First-principles data

compound & symmetry & functional & elastic Debye temperature θ$_D$ [K] \\
\hline
ordered TiMn$_4$Al$_{0.25}$Ga$_{0.75}$ & P-43m, cubic & PET-OMat-S (machine-learned potential) & 431.1 \\
ordered In$_{0.25}$Al$_{0.75}$As$_{0.75}$Sb$_{0.25}$ & Cm, monoclinic & PET-MAD-S 1.6+D3(BJ) (machine-learned potential) & 304.6 \\
ordered In$_{0.25}$Al$_{0.75}$P$_{0.5}$As$_{0.5}$ & Cm, monoclinic & PET-MAD-S 1.6 (machine-learned potential) & 376.7 \\
wolframite-type MgMoO4 & P2/c & PBEsol & 433.6 \\
Y$_2$CuAl$_3$ & Cm, monoclinic & PBEsol & 421.0 \\
La$_4$CoBi$_2$ & Cmmm, orthorhombic & r2SCAN & 154.9 \\
TiTaW4 & Cmmm & PBEsol & 331.4 \\
ordered In$_{0.5}$Ga$_{0.5}$Te$_{0.5}$S$_{2.5}$ & P1, triclinic & SevenNet-l3i5+D3(BJ) (machine-learned potential) & 174.0 \\